We ran DFT (r2SCAN) on Zr₂MoPd (P4/mmm) and found that its magnetic moment per atom is 0.00 μB per atom.
We ran DFT (r2SCAN) on Ni3FeS4 (P-43m) and found that its magnetic moment per atom is 0.02 μB per atom.
When orthorhombic La₂TiO₅ is calculated with DFT (r2SCAN), the magnetic moment per atom is 0.00 μB per atom.
When La₃Ni₂B₂N₃ (I4/mmm) is calculated with DFT (r2SCAN), the magnetic moment per atom is 0.00 μB per atom.
We ran DFT (r2SCAN) on RbOCN (Ima2) and found that its magnetic moment per atom is 0.00 μB per atom.
We ran DFT (r2SCAN) on fluorite-type CoSi₂ and found that its magnetic moment per atom is 0.00 μB per atom.
When La₂Rh (R-3m) is calculated with DFT (r2SCAN) (remark: the magnetic order is undecided), the magnetic moment per atom is 0.14 μB per atom.
We ran DFT (r2SCAN) on LaRu2Ge2 (I4/mmm) and found that its magnetic moment per atom is 0.00 μB per atom.